Simulation summary

HSE06+D3 predicts that O₂SnSr (Pmmn) has a calculated least direct gap of 1.89 eV, a calculated band gap with spin-orbit coupling of 1.78 eV, a density of 4.97 g/cm³ and an energy above competing phases of 215 meV/atom.

DFT-r2SCAN gives B₃Gd₂LiO₁₀Si (P2₁) a magnetic moment of 0.00 μB per atom.

DFT-r2SCAN predicts that Cu in dilute solid solution in C₇Ti₈ (P4₃32) has a change of volume by one atom of Cu of 9.3 Å³.

r2SCAN+rVV10 predicts that ordered Mg₁.₅Zn₀.₅SbN₃ (P2₁) has a magnetic moment of 0.00 μB per atom.

DFT-r2SCAN gives In₂PdPt (P-3m1) a bulk modulus of 113 GPa.

DFT-r2SCAN predicts that ordered ScSe₀.₈S₀.₂ (I4/m) has a density of 4.78 g/cm³, an energy above competing phases of 36 meV/atom, a cohesive energy of 5.19 eV/atom and a states at Fermi level of 0.38 per eV per atom.

DFT-r2SCAN predicts that the BaCuSi(201) surface (P2₁3) has a work function of 2.95 eV.

DFT-r2SCAN predicts that the B₆N₄O₃(10-12) surface (P-62m) has a surface energy of 1.51 J/m².

r2SCAN+rVV10 predicts that AgMgBeAlTe4 (I-4) has a shear modulus of 20 GPa and a Young's modulus of 52 GPa.

r2SCAN+rVV10 predicts that CsN₈Sc₃Zr₄ (R-3m) has a shear modulus of 117 GPa and a Young's modulus of 291 GPa.

r2SCAN+rVV10 gives Br₄Li₂Mg (Fmmm) a density of 3.71 g/cm³, an energy above competing phases of 28 meV/atom and a cohesive energy of 3.27 eV/atom.

DFT-r2SCAN predicts that Au₄BaRb₂ (R-3m) has a density of 6.69 g/cm³, an energy above competing phases of 18 meV/atom, a cohesive energy of 2.98 eV/atom and a states at Fermi level of 0.33 per eV per atom.

DFT-r2SCAN predicts that Ga₃O₆Sc (R3) has a magnetic moment of 0.00 μB per atom.

DFT-r2SCAN gives the PTc₂(210) surface (Pnma) a work function of 4.79 eV.

DFT-r2SCAN gives CuIn15O24 (R-3) (remark: the magnetic order is undecided) a largest atomic moment of 1.01 μB, a magnetisation of 0.05 T and a lead of parallel spins over the best other order of 0.0 meV per magnetic atom.

DFT-HSE06 predicts that Bi2ZnO4 (P4/ncc) has a calculated band gap of 3.52 eV.

DFT-r2SCAN gives Au₂Dy₂Sn (P4₂/mnm) a formation energy of -0.94 eV per atom.

DFT-r2SCAN gives tetragonal CaTiO3 (I4/mcm) a magnetic moment of 0.00 μB per atom.

r2SCAN+rVV10 predicts that ordered LiCaSb₀.₇₅As₀.₂₅ (Pmn2₁) has a magnetic moment of 0.00 μB per atom.

DD-RSH-CAM with spin-orbit coupling predicts that BeCuGeN₄P (I-4) has a calculated excess of the least direct gap over the band gap by DD-RSH-CAM of 0.87 eV.

DFT-r2SCAN gives the Co₅Ni(0001) surface (P-62m) a surface energy of 2.27 J/m².

DFT-r2SCAN gives the As₂BeSi(001) surface (P2₁) an ionization energy of 5.29 eV.

RPBE gives the Ni₂O₃(01-12) surface (R-3c) an adsorption energy of H by RPBE of -1.08 eV, an adsorption energy of Cl by RPBE of 0.49 eV and an adsorption energy of H less that of Cl by RPBE of -1.57 eV.

DFT-HSE06 predicts that AcAsSe (Pnma) has a calculated least direct gap of 1.05 eV and a calculated band gap with spin-orbit coupling of 1.02 eV.

r2SCAN+rVV10 gives La3ScO (Pm-3m) a volume of 26.6 Å³ per atom.

DD-r2SCANH with spin-orbit coupling gives Mg₃SSe₂ (Immm) an excess of the least direct gap over the band gap by DD-r2SCANH of 0.08 eV.

DFT-r2SCAN gives LaHf2N3 (P63mc) a magnetic moment of 0.00 μB per atom.

DFT-r2SCAN gives Hg₃Tl (Cmcm) a formation energy of 0.01 eV per atom.

DFT-HSE06 predicts that Ca₃Cd₂O₅ (Immm) has a calculated least direct gap of 3.04 eV.

r2SCAN+rVV10 gives HMg₈N₆Na₂P₈RbTh₆ (I4/mmm) a mean surface energy of the equilibrium shape of 0.62 J/m², a share of the equilibrium shape on its main form of face of 67 %, a flatness of the equilibrium shape of 4.2, an elongation of the equilibrium shape of 1, a sphericity of the equilibrium shape of 0.65 and a formation energy of a 5 nm particle of -1.145 eV per atom.

DFT-r2SCAN predicts that the α-O₇P₂Th(100) surface has an ionization energy of 7.83 eV.

r2SCANh gives Ag₃Mg₂O₆Sb (C2/m) a calculated band gap of 2.23 eV.